Computed values

crystal & symmetry & method & remark & result \\
\hline
Sr2CaMgCu4Sb4 & C2/m & GGA-PBEsol & without LO-TO splitting & highest zone-center phonon 219 cm⁻¹ \\
Sc3Zn4Si4 & Immm & GGA-PBEsol & - & formation energy -0.45 eV per atom \\
MgZn5S4Te2 & R3 & SCAN & doubtful: it includes the strain energy of another functional's geometry & formation energy -0.89 eV per atom \\
Pb2ZrO2Se2 & I4/mmm & SevenNet-0 (machine-learned potential) & - & elastic constant C44 20.64 GPa; Poisson's ratio (Hill average) 0.296; longitudinal speed of sound in a polycrystal 3.968 km/s; transverse speed of sound in a polycrystal 2.137 km/s; elastic Debye temperature 256.7 K \\